- a Ga dangling bond (backed by three N) near the interface of Al2O3 on Al0.25Ga0.75N(0001), 0.9 Å into the Al0.25Ga0.75N from interface 1, the Ga face, (0001), of Al0.25Ga0.75N against Al2O3, total charge 0, reaction: among the atoms of Ga-F + H2O, a step that breaks Ga-F, O-Al, Al-F and O-H and forms O-H, Al-O and Al-F: r²SCAN+rVV10 (remark: one path at one site in one model; a more direct path may be much lower; not checked against measurements) energy of the transition state relative to the neutral passivated site alone and H2O in the gas 0.98 eV
- threefold-coordinated Si atom with one dangling bond and three C neighbours, near the interface between SiO2 and 4H-SiC(11-20), 0.8 Å into the 4H-SiC from interface 1, total charge 0, reaction: Si-H + H2O → Si-OH + H2: r²SCAN+rVV10 (remark: one path at one site in one model; more than one step, with one saddle converged; not checked against measurements) energy of the transition state relative to the neutral passivated site alone and H2O in the gas 1.14 eV
- As DB (AsGaIn back-bonded) near Al2O3/In0.5Ga0.5As(001) with As termination, 1.4 Å into the In0.5Ga0.5As from interface 2, the lower As-terminated (001) face of In0.5Ga0.5As against Al2O3, total charge 0, reaction: among the atoms of As-Cl + H2O, a step that breaks As-Cl, Al-O, Al-O and O-H and forms As-O, O-H, O-Al, Al-Cl and Al-O: r²SCAN+rVV10 (remark: one path at one site in one model; a more direct path may be much lower; an end point may not be fully relaxed; more than one step, with one saddle converged; not checked against measurements) energy of the transition state relative to the neutral passivated site alone and H2O in the gas 0.89 eV
- SiO2 on biaxially strained Si0.5Ge0.5(001) (in-plane lattice constant of Si), Si dangling bond (backed by two Si and one Ge, a centre of the Pb family) near the interface, 0.9 Å into the Si0.5Ge0.5 from interface 1, total charge 0, reaction: Si-H + H2O → Si-OH + H2: HISS (remark: one path at one site in one model; not checked against measurements) energy of the transition state relative to the neutral passivated site alone and H2O in the gas 1.75 eV, energy of the final state relative to the neutral passivated site alone and H2O in the gas -0.27 eV